Simulation summary

Formula	Space group	System	Method	Remark	Result
GaB₄As₅	#8	Ga-site Zn, 1 of 5 replaced	hybrid DFT (HSE06)	doubtful	computed widest gap near the Fermi level 0.595 eV; net spin moment of the cell 0.000 μB; largest spin moment on one atom 0.000 μB
Sn2GeTe3Se	Cm	-	DFT (LDA)	-	longitudinal speed of sound in a polycrystal 3.071 km/s; transverse speed of sound in a polycrystal 1.581 km/s; elastic Debye temperature 171.9 K
Na₂IrO₄ (001)	#12	slab thickness = 5.2 Å	vdW-DF-cx	-	density of states within about 0.2 eV of the Fermi level 0.652 states/eV per atom; spin polarisation near the Fermi level 95.76 %; largest spin moment on one atom 0.440 μB
ordered Cd₀.₇₅Zn₀.₂₅S₀.₇₅Te₀.₂₅	#1	-	Stillinger-Weber (force field)	-	volume 25.6 Å³/atom